clean Co(0001), surface Co atom (bonded to 9 Co, and to C of the adsorbate; level with the adsorbate-free surface's top heavy atom) beside intact adsorbed RuCp2, θ = 1.19 nm⁻²
functional: r²SCAN ΔSCF on r²SCAN+rVV10 geometries
remark: its lab check passed, but had no case like this; partly dissociated, with a bond stretched by over 18%; at best metastable, as a reacted form is lower; about the mean of a spin-split line
ΔBE(Co 2p3/2) vs. the substrate peak: -0.11 eV
Co 2p3/2 XPS shift due to initial-state effects, measured from the substrate's own peak: -0.08 eV
screening component of the substrate-referenced cobalt 2p3/2 binding-energy shift: -0.03 eV

Si-terminated bare CoSi₂(111) surface (outermost trilayer Si-Co-Si), surface Co atom (bonded to 7 Si, and to Ti of the adsorbate; 0.7 Å below the adsorbate-free surface's top heavy atom) beside intact adsorbed Ti(OMe)4, θ = 0.91 nm⁻²
functional: PBEsol ΔSCF on r²SCAN+rVV10 geometries
remark: its lab check passed, but had no case like this
ΔBE(Co 2p3/2) vs. the substrate peak: 0.27 eV